Computed values

Q: What does SCAN+rVV10 give for C2GeSi7 in R3m, rhombohedral (remark: doubtful: it includes the strain energy of another functional's geometry)?
A: The formation enthalpy is 0.30 eV atom⁻¹.

Q: What does optB88-vdW give for CuPt2Ta in Pmmm, orthorhombic?
A: The DOS within ~0.2 eV of EF is 0.476 states/eV per atom and the mean magnitude of the group velocity on the Fermi surface is 5.819 10⁵ m/s.